DFT results

formula, space group, functional, result
antimony selenide, "P21/c, monoclinic", r²SCAN+rVV10, valence band DOS mass 1.2 m₀; Nv at 300 K 3.4e+19 per cm³; E(VB) − E(VB−1) 0.16 eV
niobium pentoxide, "P21/m, monoclinic", r²SCAN+rVV10, valence band DOS mass 3.9 m₀; Nv at 300 K 1.9e+20 per cm³; E(VB) − E(VB−1) 0.00 eV
MnS6Br2, "C2/m, monoclinic", r²SCAN+rVV10, valence band DOS mass 4.5 m₀; Nv at 300 K 2.4e+20 per cm³; E(VB) − E(VB−1) in the spin channel of the valence-band maximum 0.00 eV
C3H3F3NNaO3S, Pnma, r²SCAN+rVV10, valence band DOS mass 7.8 m₀; Nv at 300 K 5.5e+20 per cm³; E(VB) − E(VB−1) 0.00 eV
TaTlOBr2Cl2, "C2, monoclinic", r²SCAN+rVV10, valence band DOS mass 0.75 m₀; Nv at 300 K 1.6e+19 per cm³; E(VB) − E(VB−1) 0.52 eV
UH12C8O6, "P-1, triclinic", r²SCAN+rVV10, valence band DOS mass 5.2 m₀; Nv at 300 K 3e+20 per cm³; E(VB) − E(VB−1) 0.19 eV
Er2OBr3, "C2/m, monoclinic", r²SCAN+rVV10, valence band DOS mass 12 m₀; Nv at 300 K 9.9e+20 per cm³
Se2IBr, "C2/c, monoclinic", r²SCAN+rVV10, valence band DOS mass 2.2 m₀; Nv at 300 K 7.9e+19 per cm³; E(VB) − E(VB−1) 0.08 eV
NpS2Cl2, "C2/m, monoclinic", r²SCAN+rVV10, valence band DOS mass 7.0 m₀; Nv at 300 K 4.7e+20 per cm³; E(VB) − E(VB−1) in the spin channel of the valence-band maximum 0.01 eV
CaPS4, "P-1, triclinic", r²SCAN+rVV10, valence band DOS mass 9.2 m₀; Nv at 300 K 7e+20 per cm³; E(VB) − E(VB−1) 0.07 eV
ZrGeTeSe3, "Cmc21, orthorhombic", r²SCAN+rVV10, valence band DOS mass 0.62 m₀; Nv at 300 K 1.2e+19 per cm³; E(VB) − E(VB−1) 0.37 eV
RuHgCl6, "C2/m, monoclinic", r²SCAN+rVV10, valence band DOS mass 6.6 m₀; Nv at 300 K 4.3e+20 per cm³; E(VB) − E(VB−1) in the spin channel of the valence-band maximum 0.40 eV